We ran PBEsol on PtCo5 (P-62m) and found that its volume is 11 Å³/atom.